Calculations on GaNiFeMn (F-43m) (under 2.5 GPa pressure) with HSE06 (remark: doubtful: the run may have ended in a false, metastable or unconverged electronic or spin state) yield a minimum optical phonon frequency ω_min at the Γ point (imaginary modes negative) of -139.4 cm-1.

With HSE06+D3(BJ), we obtain for AuAgCl4 (C2/c) (under biaxial strain of +2% in the (001) plane, other dimensions fixed) a minimum optical phonon frequency ω_min at the Γ point (imaginary modes negative) of 25.25 cm-1.

With PBEsol, we obtain for ordered Sn0.5Si0.5P (I-42d) a minimum optical phonon frequency ω_min at the Γ point (imaginary modes negative) of 53.84 cm-1.

With PET-OMat-S (machine-learned potential), we obtain for ZnCoRe2 (P4mm) a minimum optical phonon frequency ω_min at the Γ point (imaginary modes negative) of 124.4 cm-1.